Computed values

compound	symmetry	system	functional	remark	result
CrB-type YGe	Cmcm	Ge and Y on each other's sites, charge: 0	r²SCAN	-	energy to exchange two nearby atoms 4.66 eV
ZnInAlSe4	I-4	-	r2SCAN+rVV10 and r2SCAN	-	hole polaron mass 0.88 m_e
monoclinic Bi2MnTeO8	C2/m	-	r2SCAN+U	-	field gradient Vzz (Bi) -7.38 ×10²¹ V/m²; field gradient's asymmetry (Bi) 0.33; quadrupole coupling size (Bi) 75.3 MHz; highest NQR line (Bi) 12.4 MHz; field gradient Vzz (Mn) -6.20 ×10²¹ V/m²; field gradient's asymmetry (Mn) 0.79
orthorhombic MoRh2Pt	Amm2	-	r²SCAN	-	field gradient Vzz (Pt) -2.27 ×10²¹ V/m²; field gradient's asymmetry (Pt) 0.86
I-42d MgSiAs2(001)/F-43m AlAs(100) interface, lattice match 2	-	-	r2SCAN+rVV10 with dielectric-dependent hybrid r2SCAN band edges	not checked against measurements	conduction offset (film less substrate) -0.01 eV
tetragonal Hf2TiPtN	P4/mmm	-	r²SCAN	-	Curie Weiss temperature 3.0 K
Sc2AuC	P63/mmc	-	r²SCAN	-	quadrupole coupling size (Au) 43.5 MHz; highest NQR line (Au) 21.7 MHz
Cs4RuO5	C2	-	r2SCAN shifted to the HSE06 gap	-	birefringence at 589 nm 0.196
orthorhombic CaP4O11	Cmce	oxygen vacancy defect, at (0.13, 0.15, 0.6), Wyckoff 16g, synthesis conditions most conducive to this defect	r2SCAN with HSE06 band edges	further charges may be stable	formation energy with Fermi level at valence band top (charge +2) -2.43 eV
cubic Ti6InSb	Pm-3	-	r²SCAN	-	Curie Weiss temperature 336 K
monoclinic In5Al	Cm	-	r²SCAN	-	energy above hull 85 meV/atom
BaYGa	Cmcm	-	r2SCAN+rVV10	-	magnetic moment 0.00 μB per atom